Computed values

Formula	Symmetry	System	experiment	Method	Result
rutile GeO2	-	-	density 6.3 g/cm³ (tetragonal), cohesive energy 340.9 kcal/mol (rutile)	DFT (r2SCAN)	D_calc 6.22 g/cc; cohesive energy 5.00 eV per atom
AgCuHgSiS4	I-4	-	-	r2SCAN+rVV10	D_calc 5.38 g/cc; energy above the convex hull of competing phases 6 meV per atom; cohesive energy 3.60 eV per atom
hexagonal Sc5Te3	P63/mcm, No. 193	-	-	DFT (r2SCAN)	highest magnetic moment on any atom 0.20 μB; magnetisation μ0M 0.00 T; absolute value of the spin polarization at EF 0.00 %; min(E_non-FM) − EFM -7 meV per magnetic atom
monoclinic InPt	C2/m, No. 12	-	-	RPBE	ΔE_H (RPBE) -0.25 eV; CH3 adsorption energy (RPBE) 0.82 eV
tetragonal Sn2HgMgP4	I-4, No. 82	-	-	the study of doping limits (r2SCAN, against HSE06's band edges)	n-type dopability limit below the conduction-band minimum (CBM) -0.36 eV; E_pin(p-type) − E_VBM 0.61 eV
Ti2NbC3	P-3m1	(10-12) surface	-	DFT (r2SCAN)	surface formation energy 1.6 J/m^2
In2SeS5	P1	-	-	r2SCAN+rVV10	mh* along the lightest direction 1.59 mₑ; maximum eigenvalue of the hole effective-mass tensor 6.31 mₑ; depth of the highest opposite-spin valence state below the valence band maximum 0.00 eV; energy separation to the next band at the valence band maximum 0.23 eV
orthorhombic AlPtY	Pnma, No. 62	-	-	DFT (r2SCAN)	modulus of rigidity (G) 37 GPa; Young's modulus (Y) 100 GPa